DFT results

Calculations on rhombohedral Mg2Zn3S4Te (R3m, rhombohedral) (biaxially strained by +1.5% in the (0001) plane) with GW (G0W0 from r2SCAN) yield a computed band-gap energy of 1.8 eV.
With PET-OMat-S (machine-learned potential), we obtain for orthorhombic LaNi4Sn (Cmmm, orthorhombic) a bulk elastic modulus of 120 GPa.
With PET-MAD-S 1.6+D3(BJ) (machine-learned potential), we obtain for Ga4Al4TeSe7 (P3m1) (-2% uniaxial strain along [11-20]) (remark: without LO-TO splitting) a highest Γ-point phonon frequency of 443 cm-1.
With DFT (PBEsol), we obtain for orthorhombic BeZnS2 (Pmc21, orthorhombic) a computed band-gap energy of 3.1 eV.
With PBEsol+DMFT, we obtain for tetragonal MgTaCo2 (P4/mmm, tetragonal) a computed band-gap energy of 0.0 eV.
With DFT (PBEsol), we obtain for tetragonal Cs2PbCl2At2 (I4/mmm, tetragonal) (-2% [110] uniaxial strain) an energy difference ΔE with respect to the unstrained lattice of 1.210 meV/atom and an applied uniaxial stress (σ > 0 for tension) of -0.448 GPa.
Calculations on rhombohedral KLuO2 (R-3m, rhombohedral) with DFT (r2SCAN) yield a lowest q = 0 optical phonon frequency ν_opt (minus sign if imaginary) of 104.2 cm-1, an average ε∞ of 3.427, an orientationally averaged refractive index in the long-wavelength limit of 1.851 and an extraordinary minus ordinary refractive index of -0.142.
Calculations on Mo3Ir2Cu3 (Amm2) with DFT (PBEsol) yield an electronic DOS in a window of about ±0.2 eV centered on the Fermi energy of 1.008 states/eV per atom, a polycrystalline shear modulus in the Voigt-Reuss-Hill approximation of 54.62 GPa, a VRH-averaged elastic modulus E of 152.6 GPa, a polycrystalline Poisson's ratio ν (Hill average) of 0.397, a longitudinal acoustic velocity (polycrystalline average) of 4.956 km/s and a transverse sound velocity vt of the polycrystalline aggregate of 2.050 km/s.